First-principles data

Calculations on HgSnSe (Cmme) (biaxially strained by +1% in the (001) plane) with HISS+SOC yield a density of electronic states g(E) within roughly 0.2 eV on either side of the Fermi level of 0.088 states/eV per atom.